According to r2SCAN meta-GGA, AlInPd2Ni2Zr2 [P-4m2, No. 115] has an interband ε2 (3 eV) of 11 and an interband ε2 (5 eV) of 8.8.
At the r2SCAN meta-GGA level, CaLa2SnO6 [R-3] shows an energy above hull of 32 meV/atom, a cohesive energy of 6.11 eV/atom, a density of 6.11 g/cm³ and a formation energy with spin-orbit coupling of -3.087 eV/atom.
At the r2SCAN meta-GGA level, Ba3Si2N4 [Imma] shows a plasma frequency of 1.97 eV, a rms Fermi velocity of 3.27 ×10⁵ m/s, a resistivity times mean free path of 45.8 ×10⁻¹⁶ Ω m², a lowest plasma frequency of 0.70 eV, a highest plasma frequency of 2.41 eV and a resistivity times mean free path along best axis of 30.1 ×10⁻¹⁶ Ω m².
According to r2SCAN meta-GGA, Sc2Ru3Si [P63/mmc] has a plasma frequency of 3.09 eV, a rms Fermi velocity of 2.99 ×10⁵ m/s, a resistivity times mean free path of 16.6 ×10⁻¹⁶ Ω m², a lowest plasma frequency of 3.08 eV, a highest plasma frequency of 3.12 eV and a resistivity times mean free path along best axis of 15.9 ×10⁻¹⁶ Ω m².